At the LC-ωPBE-D3(BJ)/SMD//B3LYP-D4 level, the aqueous reaction C2H10O3Si3 (SMILES C[Si]1(C)O[SiH2]O[SiH2]O1) + HF → SiF(CH3)2(OSiH2OSiH2OH) (undissociated molecules at 1 mol/L in pure water, no explicit solvent) (remark: checked against only a few measurements; the continuum hydrates HF too weakly) shows a ΔG_rxn at 25 °C of -19.4 kJ/mol.
At the PBE0-D3(BJ)/SMD//B3LYP-D4 level, Si(OH)2(CH3)(OSiH3)(aq) + H2SO4(aq) → Si(OH)2(CH3)(OS(O)2(OH))(aq) + SiH3(OH)(aq) (undissociated molecules at 1 mol/L in pure water, no explicit solvent) (remark: checked against only a few measurements) shows a ΔG_rxn at 25 °C of 9.0 kJ/mol.
At the ωB97M-V/SMD//B3LYP-D4 level, the aqueous NH2OH + Mo(O)2(OH)(OMo(O)2(OH)) reaction that gives Mo(O)2(OH)(ONH2) + Mo(O)2(OH)2 (undissociated molecules at 1 mol/L in pure water, no explicit solvent) (remark: checked against only a few measurements) shows a ΔG_rxn at 25 °C of -22.9 kJ/mol and a change in electronic energy on reaction of -22.0 kJ/mol.
At the ωB97M-V/C-PCM//B3LYP-D4 level, the reaction Si(OH)(NH2)2(NHSiH3) + H2SO4 → SiH3(NH2) + Si(OH)(NH2)2(OS(O)2(OH)) in water (undissociated molecules at 1 mol/L in pure water, no explicit solvent) (remark: checked against only a few measurements) shows a ΔG_rxn at 25 °C of -93.9 kJ/mol.
According to ωB97M-V/SMD//B3LYP-D4, the aqueous reaction CH3COOH + Al(OH)2(NHAl(OH)2(H2O))(H2O) → Al(OH)2(OC(O)(CH3))(H2O) + Al(OH)2(NH2)(H2O) (undissociated molecules at 1 mol/L in pure water, no explicit solvent) (remark: checked against only a few measurements) has a ΔG_rxn at 25 °C of -44.5 kJ/mol and a change in electronic energy on reaction of -41.4 kJ/mol.
At the ωB97M-V/C-PCM//B3LYP-D4 level, the aqueous reaction H3PO4 + SiH3(NHSiH3) → SiH3(NH2) + P(O)(OH)2(OSiH3) (undissociated molecules at 1 mol/L in pure water, no explicit solvent) (remark: checked against only a few measurements) shows a ΔG_rxn at 25 °C of -30.6 kJ/mol.
At the DLPNO-CCSD(T)/CBS//B3LYP-D4 plus ωB97M-V/SMD solvation level, the aqueous H2O2 + Mo(O)2(OH)(OMo(O)2(OH)) reaction that gives Mo(O)2(OH)2 + Mo(O)2(OH)(OOH) (undissociated molecules at 1 mol/L in pure water, no explicit solvent) (remark: checked against only a few measurements) shows a ΔG_rxn at 25 °C of 25.4 kJ/mol.
According to DLPNO-CCSD(T)/CBS//B3LYP-D4 plus ωB97M-V/SMD solvation, the aqueous reaction Si(NH2)2(OSiH3)(NHSiH3) + H3PO4 → SiH3(NH2) + Si(NH2)2(OSiH3)(OP(O)(OH)2) (undissociated molecules at 1 mol/L in pure water, no explicit solvent) (remark: checked against only a few measurements) has a ΔG_rxn at 25 °C of -57.2 kJ/mol.
According to DLPNO-CCSD(T)/CBS//B3LYP-D4 plus ωB97M-V/SMD solvation, the reaction H3PO4 + Si(OH)(OSiH3)2(NHSiH3) → SiH3(NH2) + Si(OH)(OSiH3)2(OP(O)(OH)2) in water (undissociated molecules at 1 mol/L in pure water, no explicit solvent) (remark: checked against only a few measurements) has a ΔG_rxn at 25 °C of -31.7 kJ/mol.
At the PBE0-D3(BJ)/SMD//B3LYP-D4 level, the aqueous HF + Si(OH)3(OSi(OSiH3)3) reaction that gives SiF(OH)3 + Si(OH)(OSiH3)3 (undissociated molecules at 1 mol/L in pure water, no explicit solvent) (remark: checked against only a few measurements; the continuum hydrates HF too weakly) shows a ΔG_rxn at 25 °C of -28.5 kJ/mol.
At the ωB97M-V/C-PCM//B3LYP-D4 level, the aqueous HF + B(OH)2(OB(OH)2) reaction that gives BF(OH)2 + B(OH)3 (undissociated molecules at 1 mol/L in pure water, no explicit solvent) (remark: ωB97M-V favors borates' fluorination far too much, to judge by measurements) shows a ΔG_rxn at 25 °C of -27.8 kJ/mol.
According to ωB97M-V/C-PCM//B3LYP-D4, the reaction HOCl + GeH2(GeH3)2 → HCl + GeH(OH)(GeH3)2 in aqueous solution (undissociated molecules at 1 mol/L in pure water, no explicit solvent) (remark: checked against only a few measurements) has a ΔG_rxn at 25 °C of -260.5 kJ/mol.
At the r2SCAN-D4/SMD//B3LYP-D4 level, the reaction HCl + Si(OH)2(SiH3)2 → SiCl(OH)2(SiH3) + SiH4 in aqueous solution (undissociated molecules at 1 mol/L in pure water, no explicit solvent) (remark: checked against only a few measurements) shows a ΔG_rxn at 25 °C of -117.3 kJ/mol.
At the ωB97M-V/C-PCM//B3LYP-D4 level, the aqueous HF + Ge(OH)3(OGeF(OH)2) reaction that gives GeF2(OH)2 + Ge(OH)4 (undissociated molecules at 1 mol/L in pure water, no explicit solvent) (remark: checked against only a few measurements) shows a ΔG_rxn at 25 °C of -14.5 kJ/mol.
According to PBE0-D3(BJ)/SMD//B3LYP-D4, the reaction CH3C(O)OOH + GeH2(SiH3)2 → CH3COOH + GeH(OH)(SiH3)2 in aqueous solution (undissociated molecules at 1 mol/L in pure water, no explicit solvent) (remark: checked against only a few measurements) has a ΔG_rxn at 25 °C of -342.7 kJ/mol.
At the ωB97M-V/SMD//B3LYP-D4 level, the reaction Si(OH)(CH3)(SiH3)2 + H2O → Si(OH)2(CH3)(SiH3) + SiH4 in aqueous solution (undissociated molecules at 1 mol/L in pure water, no explicit solvent) (remark: checked against only a few measurements) shows a ΔG_rxn at 25 °C of -117.0 kJ/mol and a change in electronic energy on reaction of -101.9 kJ/mol.